beta-tungsten monoboride, (150)-oriented surface / r2SCAN / work function 4.73 eV
cubic Sc4Pd7Ge6 (Im-3m, cubic), (211)-oriented surface / r2SCAN / work function 4.03 eV
Co2MnSn (Fm-3m), (210) surface / r2SCAN / work function 4.22 eV
YCoSn (Pnma), (101) surface / r2SCAN / work function 3.35 eV
BaRh5P3 (Cmcm), (130) surface / r2SCAN / work function 3.87 eV
ScCoGe3 (Cmmm), (110) surface, no spin / r2SCAN / work function 4.65 eV
orthorhombic ScMoSi (Pnma, orthorhombic), (101)-oriented surface / r2SCAN / work function 3.64 eV
CrB-type nickel monoboride, (111)-oriented surface, spin-paired calculation / r2SCAN / work function 5.28 eV
cubic LiPtAl2 (Fm-3m, cubic), (331)-oriented surface / PBEsol / work function 3.77 eV
monoclinic Hf2GaSi (P2_1/m, monoclinic), (111)-oriented surface / r2SCAN / work function 4.40 eV
orthorhombic CaRu2GeN (Cmcm, orthorhombic), (001)-oriented surface / r2SCAN / work function 3.27 eV
Sc3NiC4 (Immm), (112) surface, no spin / r2SCAN / work function 3.38 eV
triclinic Fe13Ge2 (P-1, triclinic), (11-2)-oriented surface / PBEsol / work function 4.91 eV
orthorhombic ZrTaP (Pnma, orthorhombic), (001)-oriented surface / r2SCAN+rVV10 / work function 4.01 eV
orthorhombic HfTiZnN (Cmcm, orthorhombic), (001)-oriented surface / r2SCAN / work function 3.64 eV
tetragonal La2SnSe (I4_1/amd, tetragonal), (001)-oriented surface / r2SCAN+rVV10 / work function 3.47 eV
orthorhombic Pd6Au5Ge (Immm, orthorhombic), (011)-oriented surface / r2SCAN / work function 4.90 eV
monoclinic Ta2V2C3 (C2/m, monoclinic), (101)-oriented surface / r2SCAN / work function 3.60 eV
rhombohedral Zr2IrAl3 (R-3m, rhombohedral), (12-32)-oriented surface / r2SCAN / work function 3.88 eV
monoclinic Th2B2C3 (C2/m, monoclinic), (11-1)-oriented surface / r2SCAN / work function 2.72 eV
trigonal Sc3OsCu2 (P-3m1, trigonal), (01-11)-oriented surface / r2SCAN / work function 3.28 eV
tetragonal HfZn2Sn (P4/mmm, tetragonal), (221)-oriented surface / r2SCAN / work function 4.12 eV
orthorhombic NaCuSe2 (Cccm, orthorhombic), (110)-oriented surface / r2SCAN / work function 4.40 eV
tetragonal MnCo5Ga2 (I4/mmm, tetragonal), (114)-oriented surface / r2SCAN / work function 4.80 eV